Computed values

Crystal & System & Theory & Remark & Result \\
\hline
Si-doped polar orthorhombic (Pca2_1) ZrO₂ with Si on 6.25% of the cation sites and uncompensated vacancies on 1.56% of the O sites & zero stress, single Zr₃₀Si₂O₆₃ SQS, homogeneous polarization switching via the tetragonal phase & r²SCAN+rVV10 & not checked against measurements & energy of the switched state relative to the initial state, with the dopant sites unchanged 21.0 meV per formula unit; Psp (half the switching charge along c) 42.5 μC cm⁻² \\
initially bare monoclinic ZrO2(-111), after adsorbing 10.5 HCl per nm² & 1.33 nm² cell & r²SCAN+rVV10 & a rebuilt layer, which a real surface needn't reach & vacuum-referenced valence-band maximum (VBM) of the slab -7.10 eV; vacuum-aligned CBM energy of the slab -3.52 eV \\
indium gallium oxide (amorphous, 3 In per 1 Ga) & O atom (bonded to 3 In and 1 Ga; 2.78 Å from the defect) at an O vacancy (charge +2; the missing O was bonded to 4 In; nearest metals In at 2.0 Å, In at 2.2 Å, In at 2.3 Å, In at 3.0 Å and Ga at 3.2 Å) & HSE06 on r²SCAN geometries & such values missed their lab check; a learned potential made the glass & nuclear quadrupole coupling constant C_Q of ¹⁷O 4.50 MHz \\
gas-phase reaction between AlCl₃ and SiCl₃ yielding AlCl₂ and SiCl₄ by abstraction & - & transition-state theory with Eckart tunneling on PBE0-D3(BJ)//ωB97X-D3(BJ) & - & base-10 logarithm of the limiting high-pressure rate constant k∞ in cm³ molecule⁻¹ s⁻¹ at 100 °C -18.6; base-10 logarithm of the limiting high-pressure rate constant k∞ in cm³ molecule⁻¹ s⁻¹ at 200 °C -17.8; base-10 logarithm of the limiting high-pressure rate constant k∞ in cm³ molecule⁻¹ s⁻¹ at 300 °C -17.3; base-10 logarithm of the limiting high-pressure rate constant k∞ in cm³ molecule⁻¹ s⁻¹ at 400 °C -17.0 \\
gas-phase reaction Si(CH3)3(N(CH3)2) + Si(OH)2(OSiH3)2 → Si(CH3)3(OSi(OH)(OSiH3)2) + HN(CH3)2 & second reactant: a molecular model of a geminal silanol; surface modeled: silica & ωB97M-V//ωB97X-D3(BJ) & not checked against measurements & 298 K reaction enthalpy -74.1 kJ/mol; reaction Gibbs energy ΔrG at 100 °C and 1 bar -69.4 kJ/mol; reaction Gibbs energy ΔrG at 200 °C and 1 bar -67.2 kJ/mol; reaction Gibbs energy ΔrG at 300 °C and 1 bar -64.8 kJ/mol; reaction Gibbs energy ΔrG at 400 °C and 1 bar -62.3 kJ/mol \\
gas-phase ion-pair formation e⁻ + Sn(vinyl) → Sn⁺ + C2H3⁻ + e⁻ & - & PBE0-D3(BJ)//ωB97X-D3(BJ) & not checked against measurements & thermochemical threshold at 0 K 9.24 eV \\
the reaction BHN(C(CH3)(NCH3))(CH3)* → BN(C(CH3)(NCH3))(CH3)* + H* on Rh(111) & - & RPBE//rev-vdW-DF2 & - & energy barrier for the surface reaction from the adsorbed initial state 0.08 eV \\
In-substituted wurtzite Al₀.₆₇Sc₀.₃₃N (12.5% cation-site substitution) & stress-free, Al₂₆Sc₁₆In₆N₄₈ SQS supercell, one configuration, monodomain & DFT (LDA) & not checked against measurements & stiffness matrix element C11 288 GPa; stiffness matrix element C12 152 GPa; stiffness matrix element C13 135 GPa; stiffness matrix element C33 195 GPa; stiffness matrix element C44 89 GPa \\
surface reaction H₂O* + Cl* → HCl* + OH* on the Al-terminated Al₃Ti(110) surface & - & optB88-vdW//rev-vdW-DF2 & not checked against measurements & surface reaction energy ΔE, each adsorbate in its own cell 0.37 eV \\
product complex of the gas-phase silylation InCp + SiH4 → In(SiH3) + CpH & spin-zero state & r²SCAN-D4//ωB97X-D3(BJ) & not checked against measurements & enthalpy relative to the separated reactants at 298 K 117.6 kJ/mol \\
H/Si₀.₅Ge₀.₅(100)-(2×1) (1 H per dimer atom) + HCl (4.9 nm⁻²) & recoil ejection of GeH2 from the surface, kick along the outward normal to the group GeH2 as a whole, which has 1 Ge-Si and 1 Ge-Ge bonds to the surface and whose Ge lies 3.36 Å below the highest atom, 1.22 nm² cell at 0 K, one trajectory after a recoil of 5.831 eV & r²SCAN molecular dynamics & - & ΔE_pot(t = 241.94 fs) 4.62 eV; ΔE_pot(t = 303.91 fs) 4.47 eV; ΔE_pot(t = 371.77 fs) 4.48 eV; ΔE_pot(t = 445.34 fs) 4.50 eV; ΔE_pot(t = 515.44 fs) 4.32 eV \\
H-elimination step cyclo[CH₂CH₂CH₂CH₂CHCH]* → cyclo[CH₂CH₂CH₂CHCHCH]* + H* on an Co(0001) slab & - & rev-vdW-DF2 & this method missed its lab check & energy barrier for the surface reaction from the adsorbed initial state 0.25 eV; Ea,app (from the gas-phase reactant) -0.83 eV \\
aqueous cleavage of the Si-C bond of Si(OH)3-CH2OH (a cluster model of a low-k film, as made or after a plasma) by F⁻ & 3 extra explicit H2O, [etchant] = 1 M, associative pathway & r²SCAN-D4/SMD//B3LYP-D4 & this method missed its lab check & activation free energy at 25 °C (largest rise from the reactants or any earlier minimum) 129.1 kJ/mol; log10(k_Eyring/s⁻¹) per bond at 25 °C with 1 mol/L etchant -9.8 \\
amorphous oxide with a metal composition of In:Ga:Zn = 3:2:1 & In atom (bonded to 5 O and 1 H; to 6 O without the defect; 1.95 Å from the defect) at interstitial H (charge -1; as H on metal; nearest metals Ga at 1.8 Å, In at 2.0 Å, Zn at 2.4 Å, In at 2.5 Å and Ga at 2.8 Å) & HSE06 on r²SCAN geometries & such values missed their lab check, which had only other elements; a learned potential made the glass; usually not the lowest form at this charge; includes a lasting rearrangement of the glass; the sign means little, as η is near 1 & ¹¹⁵In quadrupole coupling C_Q (eQV_zz/h) 213 MHz \\
bare cubic TaN(100), distorted & reaction H2 → H* + H* (with one H going to the surface's N), 1.54 nm² supercell & rev-vdW-DF2//r²SCAN+rVV10 & r2SCAN+rVV10 missed its lab check on barriers; a structure isn't fully relaxed; its electronic state is in doubt; the ideal slab's distortion is peculiar to this cell & reaction barrier from the adsorbed state 0.63 eV; transition-state energy relative to the separated reactants 0.55 eV \\
polar orthorhombic ZrO₂ whose cation sites are 6.25% Al and 6.25% Sc, with 3.12% of the O sites vacant to compensate & σ = 0, Zr₂₈Al₂Sc₂O₆₂ SQS (one configuration), monodomain, direction 1 = longest axis, direction 3 = +P defined from the fluorite structure & DFT-PBEsol & not checked against measurements; a more distorted form of the stress-free polar phase is lower & stiffness matrix element C44 65 GPa; stiffness matrix element C55 53 GPa; stiffness matrix element C66 87 GPa \\